First-principles data

* BaPbAsCl (space group Pmm2): r2SCAN+rVV10 ρ_calc 5.823 g/cc, mean nearest-neighbour distance 2.997 Å, unit-cell parameter a 4.408 Å, cell length b 6.354 Å, cell parameter along the c axis 4.631 Å, mean bond length between the As site and its 2 nearest neighbours 2.830 Å